Simulation summary

At the r2SCAN level, the point defect Ag_{Mg} in rhombohedral MgLa2GeO6 (No. 148) (1 of 4 replaced) shows a total magnetic moment per cell of 1 Bohr magnetons and a largest atomic spin magnetic moment of 0.447 Bohr magnetons.

At the PBEsol level, the point defect Bi_{Sn} in orthorhombic Sr2SnO4 (No. 64) (1 of 4 replaced) shows a total magnetic moment per cell of 0.998 Bohr magnetons and a largest atomic spin magnetic moment of 0.178 Bohr magnetons.

At the HSE06 level, Fe substituting for Ru in Sr3Ru2O7 (Ccce) (1 in 8) shows a total magnetic moment per cell of 20 Bohr magnetons and a largest atomic spin magnetic moment of 4.092 Bohr magnetons.

At the LDA level, a neutral Zr vacancy (site 2 of 2) in Hf3Zr2SSe9 (P3m1) (45-atom cell) (remark: doubtful) shows a total magnetic moment per cell of 0.022 Bohr magnetons and a largest atomic spin magnetic moment of 0.002 Bohr magnetons.

According to mBJ, the neutral point defect V_{Ga} (site 1 of 3) in orthorhombic Ga5AlN6 (No. 21) (cell size N_atoms = 24) (remark: doubtful: the cell, or its vacuum, may be too small for this result) has a total magnetic moment per cell of 1 Bohr magnetons and a largest atomic spin magnetic moment of 0.437 Bohr magnetons.

At the vdW-DF-cx level, a neutral Li interstitial in Y3CuSiSe7 (P63) (24-atom cell) (remark: doubtful) shows a total magnetic moment per cell of 0.372 Bohr magnetons and a largest atomic spin magnetic moment of 0.083 Bohr magnetons.

According to HSE06, the neutral point defect In_{i} in hexagonal Mo3InS3 (No. 176) (cell size N_atoms = 28) (remark: doubtful) has a total magnetic moment per cell of 0.000 Bohr magnetons and a largest atomic spin magnetic moment of 0.098 Bohr magnetons.

According to mBEEF, the point defect In_{Ge} in orthorhombic perovskite ZnGeO3 (1 of 8 replaced) has a total magnetic moment per cell of 1 Bohr magnetons and a largest atomic spin magnetic moment of 0.085 Bohr magnetons.

At the r2SCAN+rVV10 level, vanadium substituting for Hf in monoclinic Hf2Zr3TiN6 (No. 12) (1 of 6 replaced) (remark: doubtful) shows a total magnetic moment per cell of 1.209 Bohr magnetons.

At the HSE06 level, Ti substituting for Sc (site 2 of 2) in Sc2InAl2N5 (I4mm) (1 in 10) (remark: doubtful) shows a total magnetic moment per cell of 0.000 Bohr magnetons and a largest atomic spin magnetic moment of 0.000 Bohr magnetons.

At the r2SCAN level, the neutral point defect F_{i} in artroeite (H2PbAlO2F3) (cell size N_atoms = 36) shows a total magnetic moment per cell of 1 Bohr magnetons and a largest atomic spin magnetic moment of 0.187 Bohr magnetons.

According to TM, a neutral P vacancy (site 4 of 7) in In2Ga2Al3P7 (R3m) (42-atom cell) (remark: doubtful) has a total magnetic moment per cell of 0.333 Bohr magnetons and a largest atomic spin magnetic moment of 0.044 Bohr magnetons.